Computed values

Calculations on RuHfPb₂O₆ (P4/mmm) with GGA-PBEsol (remark: doubtful) yield a DOS near E<sub>F</sub> (about ±0.2 eV) of 0.350 states/eV per atom, a spin polarization ratio near the Fermi energy of 0.29 % and a maximum spin magnetic moment on a single atom of 0.711 Bohr magnetons.
Calculations on Pd<sub>4</sub>GeSi (P-6m2) with GGA-PBE yield a DOS near E<sub>F</sub> (about ±0.2 eV) of 0.499 states/eV per atom.
With TPSS, we obtain for MoRu (P-6m2) (+1.6% biaxial strain in the (0001) plane, other dimensions held) a DOS near E<sub>F</sub> (about ±0.2 eV) of 0.964 states/eV per atom and an avg. Fermi velocity v<sub>F</sub> of 4.756 10⁵ m/s.
Calculations on PdNiGeSi (Pmn2<sub>1</sub>) with PW91 yield a DOS near E<sub>F</sub> (about ±0.2 eV) of 0.278 states/eV per atom.
Calculations on FeCoPtNi (Pmmm) (strained +4.5% in shear between [010] and [100]) with GGA-PBEsol yield a DOS near E<sub>F</sub> (about ±0.2 eV) of 0.726 states/eV per atom, an avg. Fermi velocity v<sub>F</sub> of 3.493 10⁵ m/s, a spin polarization ratio near the Fermi energy of -44.77 %, a maximum spin magnetic moment on a single atom of 2.833 Bohr magnetons, a total energy per atom referenced to zero strain of 13.98 meV atom⁻¹ and a shearing stress (τ) of 8.183 GPa.
Calculations on Sn2HgSeTe2 (P-3m1) with GGA-PBE yield a DOS near E<sub>F</sub> (about ±0.2 eV) of 0.373 states/eV per atom.
With optB88-vdW, we obtain for PtCuAsS<sub>2</sub> (Cmc2<sub>1</sub>) (-2.4% [010] uniaxial strain) (remark: doubtful) a DOS near E<sub>F</sub> (about ±0.2 eV) of 0.087 states/eV per atom.
Calculations on MoPtS<sub>4</sub> (P2/m) with r²SCAN yield a DOS near E<sub>F</sub> (about ±0.2 eV) of 0.527 states/eV per atom.
With GGA-PBE, we obtain for Y<sub>2</sub>Re<sub>2</sub>AlSb (Amm2) (constrained to the Y<sub>2</sub>Mn<sub>2</sub>AlSb lattice) a DOS near E<sub>F</sub> (about ±0.2 eV) of 0.613 states/eV per atom.
Calculations on cubic perovskite SrNbO<sub>3</sub> (-0.5% [110] uniaxial strain) with r²SCAN yield a DOS near E<sub>F</sub> (about ±0.2 eV) of 0.247 states/eV per atom.
Calculations on LaAuGe (P6<sub>3</sub>mc) with GGA-PBE (remark: doubtful) yield a DOS near E<sub>F</sub> (about ±0.2 eV) of 0.178 states/eV per atom.
With GGA-PBEsol, we obtain for SrScB4C4 (P4/m) (-3% uniaxial strain along [110], other dimensions held) a DOS near E<sub>F</sub> (about ±0.2 eV) of 0.118 states/eV per atom, a total energy per atom referenced to zero strain of 15.50 meV atom⁻¹ and a σ<sub>uniaxial</sub> (tensile > 0) of -16.39 GPa.